DFT results

the reaction Hf(N(CH3)2)(NH3)* → Hf(HN(CH3)2)(NH2)* on Hf/N-terminated HfN(100) was studied in rev-vdW-DF2 (remark: this method missed its lab check; the program warned about an electronic state; further bonds break past the saddle), where its activation energy from the adsorbed reactant equals 1.10 eV.
SiCl2CH2CHCH2(ads) → SiClCH2CHCH2(ads) + Cl(ads) on CoSi(100) with mixed Co/Si termination was studied in rev-vdW-DF2 (remark: this method missed its lab check), where its activation energy from the adsorbed reactant equals 0.24 eV.
SiOH* → OH* + Si* on Ru(0001) was studied in r2SCAN+rVV10//rev-vdW-DF2 (remark: the same calculation in rev-vdW-DF2 missed its lab check), where its activation energy from the adsorbed reactant equals 1.49 eV.
Within rev-vdW-DF2, the reaction SiCH3* → CH3* + Si* on Cu(111) (remark: this method missed its lab check) is found to have an activation energy from the adsorbed reactant of 1.53 eV.